Crystal & Theory & Remark & Result \\
\hline
amorphous Al0.5Sr0.5O0.91N0.23 on GaN & r²SCAN with hybrid band edges & a learned potential made the glass & valence-band offset ΔE$_{v}$ (hole barrier) -0.489 eV \\
cubic SrHg (110)/rhombohedral GeTe (11$\bar{2}$0) interface & r²SCAN+rVV10 & - & smallest cross-interface atomic separation 2.70 Å; interfacial dipole energy -1.53 eV \\
junction between SrZrO$_{3}$ and KNbO$_{3}$, (001) orientation, at the in-plane lattice constant of SrZrO$_{3}$ & a dielectric-dependent hybrid + SOC & - & ΔE$_{v}$ (SrZrO$_{3}$ relative to KNbO$_{3}$) -0.808 eV; calculated bandgap of SrZrO$_{3}$ 5.93 eV; calculated bandgap of KNbO$_{3}$ 2.67 eV \\
P-3m1 Zr5Te6(10-11) on Fm-3m GeTe(100) & r²SCAN+rVV10 & - & smallest cross-interface atomic separation 2.81 Å; interfacial dipole energy -0.0629 eV \\